Calculations on Ba6InAu (I4/mmm) with r²SCAN+rVV10 yield an energy of formation of -0.32 eV/atom.